Computed values

## α-cristobalite SiO₂(101) surface with 4.9 single silanol groups per nm², Si atom (in a molecule with no bond to the surface; bonded to N and 3 C) of intact adsorbed trimethyl(pyrrolidino)silane, 0.61 nm⁻² coverage
r2SCAN ΔSCF on r2SCAN+rVV10 geometries results
remark: not checked against measurements
core-level Si 2p3/2 binding-energy shift (relative to Si bonded to N and 3 C in gaseous SiMe3(NC4H8)): 0.35 eV
initial-state part of the Si 2p3/2 shift (relative to Si bonded to N and 3 C in gaseous SiMe3(NC4H8)): 0.96 eV
final-state (screening) part of the Si 2p3/2 shift (relative to Si bonded to N and 3 C in gaseous SiMe3(NC4H8)): -0.61 eV